Os2Al3 (space group I4/mmm), free-standing 0.88 nm thick (110) film, 4 atomic layers, 300 K, current along [1-10]
functional: r2SCAN
remark: not checked against measurements
width-normalised Sharvin conductance G_Sh/W: 8.20 G₀/nm
area-normalized ballistic conductance: 0.723 ×10¹⁵ S/m²
ballistic conductance per area normalized to the bulk value: 1.30
conductivity relative to bulk at the same constant relaxation time: 0.725

freestanding corundum-type Al2O3 (α phase, R-3c) nanosheet with (11-20) faces and a thickness of 6 cation layers, indexed on a 4.8 × 4.8 × 13.0 Å cell, with 1 × (3 O replaced by 2 N) on each face per 36 Å² cell
functional: r²SCAN+rVV10
remark: not checked against measurements
average bond length d_avg of surface O coordinated to 4 metal atoms: 1.94 Å
average Bader charge of surface O_4c: -1.69 e

amorphous In-Zn mixed oxide with a molar In-to-Zn ratio of 1:5, O atom (bonded to 4 Zn; 3.70 Å from the defect) at interstitial H (charge +1; as a hydroxyl; nearest metals Zn at 2.4 Å, Zn at 2.4 Å, Zn at 2.5 Å, In at 2.7 Å and Zn at 2.7 Å)
functional: r2SCAN
remark: not checked against measurements; a learned potential made the glass; without the cell's charged background, about 0.2 eV higher per unit of positive charge; with the core hole its sign may differ
O 1s XPS binding energy shift (initial-state approximation) referenced to the mean of all O sites in the defect-free film: 0.02 eV
O 1s binding energy shift without final-state effects, relative to the same atom in the absence of the defect: 0.05 eV

zinc-blende ZnSe (space group F-43m), Si on Se's site, neutral, 2 unpaired electrons, 1e20 defects/cm³
functional: r²SCAN + T-matrix and Boltzmann transport
remark: this method missed its lab check; leaves out scattering by the defect's spin or reorientation; rough, as its electronic state depends on the k-points
average phonon-defect scattering rate at 0.5 THz: 1.3 ns⁻¹
average phonon-defect scattering rate at 1 THz: 160 ns⁻¹
average phonon-defect scattering rate at 1.5 THz: 59 ns⁻¹
average phonon-defect scattering rate at 2 THz: 50 ns⁻¹
average phonon-defect scattering rate at 3 THz: 36 ns⁻¹